DFT results

When ScInO3 [R3c] is calculated with DFT (PBEsol), the computed smallest direct gap is 2.817 eV.